## (100) ZrMo4 surface in I4/m, No. 87, film 10.7 angstroms in thickness
DFT (PBEsol) results
work function φ: 4.35 eV

## La4PdAg3 in P4/mmm, No. 123, Zn_{Pd} defect, 1 out of 4
HSE06 hybrid DFT results
density of states within about 0.4 eV of the Fermi energy: 0.711 states/eV per atom

## Sn2TiO4 in P42/mbc, No. 135
HSE06 hybrid DFT results
remark: doubtful: it includes the strain energy of another functional's geometry
heat of formation: -2.07 eV/atom

## (001) ZrVSe4 surface in P21, No. 4, film 13.1 angstroms in thickness
optB88-vdW results
net magnetic moment μ: 0.17 μB per atom